According to PBEsol, BeZn3O4 [I-42m] has a lowest zone-center optical phonon frequency (negative if imaginary) of 138.2 1/cm.